GW (G₀W₀@PBEsol) gives Sc3LaO6 in R3 (using the Sc3InO6 cell parameters) a calculated min. direct gap of 6.541 eV.
PBE gives MgAgCdSn in F-43m a mean density of states in a window of roughly ±0.2 eV centred on EF of 0.473 states/eV per atom and a mean Fermi velocity ⟨vF⟩ of 10.61 10⁵ m/s.